clean Mo(110), ordered monolayer of the phosphonic acid C12H27O3P (R-PO(OH)2 → RPO3* + H2, R = dodecyl), grafting density 3.58 molecules/nm², 1 per simulation cell by optB88-vdW on rev-vdW-DF2 geometries (remark: not checked against measurements) => ΔE_rxn per molecule (vs uncoated surface + gas, negative if favourable) -4.77 eV
clean Cu(111), ordered monolayer of the amine C4H11N (R-NH2 → RNH2*, R = butyl), grafting density 4.55 molecules/nm², 1 per simulation cell by optB88-vdW on rev-vdW-DF2 geometries (remark: not checked against measurements) => ΔE_rxn per molecule (vs uncoated surface + gas, negative if favourable) -0.97 eV
clean Ru(0001), ordered monolayer of the thiol C4H10S (R-SH → RS* + ½ H2, R = butyl), grafting density 3.97 molecules/nm², 1 per simulation cell by BEEF-vdW on rev-vdW-DF2 geometries (remark: not checked against measurements) => ΔE_rxn per molecule (vs uncoated surface + gas, negative if favourable) -1.92 eV, work function of the surface without the monolayer 5.23 eV
bare (0001) surface of α-Al2O3, ordered monolayer of the sulfonic acid C10H5F17O3S (R-SO3H → RSO3* + H*, R = 1H,1H,2H,2H-perfluorodecyl, H* on a surface anion), grafting density 3.41 molecules/nm², 2 per simulation cell by rev-vdW-DF2 (remark: not checked against measurements) => ΔE_rxn per molecule (vs uncoated surface + gas, negative if favourable) -3.35 eV, area-normalised energy of reaction between the uncoated substrate and the vapour (negative when exothermic) -11.4 eV/nm²